First-principles data

r2SCAN gives an O atom (bonded to 1 In, 1 Ga and 1 Zn; 2.84 Å from the defect) at an O vacancy holding one H (charge -1; as H on metal; the missing O was bonded to 1 In, 1 Ga and 2 Zn; nearest metals Ga at 1.9 Å, Zn at 2.4 Å, Zn at 2.5 Å, In at 2.9 Å and Ga at 3.4 Å) in a-InGaZnO4 model prepared by cooling at 270 K/ps (remark: not checked against measurements; a learned potential made the glass; it may ionize in a larger cell; metals trap two of the electrons, and in HSE06 such forms are almost never as stable as charge +1; without the cell's charged background, about 0.2 eV higher per unit of positive charge; with the core hole its sign may differ) an O 1s binding energy shift without final-state effects, relative to the O average in the defect-free film of 0.02 eV and an initial-state oxygen 1s core-electron binding energy minus that of the same atom without the defect of -0.03 eV.